Simulation summary

* SiCl2N(C(CH3)(NCH(CH3)2))(CH(CH3)2) adsorbed on Si-terminated CoSi2(111): rev-vdW-DF2 shortest N–Si bond length between adsorbate and surface 1.94 Å, shortest Si–Co bond length between adsorbate and surface 2.22 Å, d_min(Si_ads-Si_surf) 2.81 Å, longest C-C bond length in the adsorbate 1.54 Å, maximum C-N bond length within the adsorbate 1.50 Å, d_N–Si of the adsorbed species 1.83 Å